TaVCo (Amm2) by r2SCAN meta-GGA -> K_0 209 GPa
BaLaMgWO5N (P1, #1) by r2SCAN meta-GGA -> K_0 132 GPa
LaHf6N9 (P-31m, #162) by DFT (PBEsol) -> K_0 159 GPa
CaMgTe2 (Fd-3m, #227) by r²SCAN+rVV10 -> K_0 46 GPa
Sc10Zr5Ru10Ag9Si (I4, #79) by r2SCAN meta-GGA -> K_0 130 GPa
Co35BO35N (Pm, #6) by r²SCAN+U -> K_0 146 GPa
Li3Mg2Zn7In3Se2S13 (P1, #1) by r2SCAN meta-GGA -> K_0 56 GPa
Li2Pd2Be (R-3m) by r2SCAN meta-GGA -> K_0 88 GPa
rhombohedral KNbO3 (R3m, #160) by r2SCAN meta-GGA -> K_0 124 GPa [experiment: KNbO3 (perovskite, Amm2): bulk modulus 138 GPa]
Y12Co35GaB24 (Cmmm, #65) by r2SCAN meta-GGA -> K_0 203 GPa
La3Ga2Se7 (P3, #143) by r²SCAN+rVV10 -> K_0 52 GPa
CuFeMo2O8 (C2/c) by r²SCAN+U -> K_0 55 GPa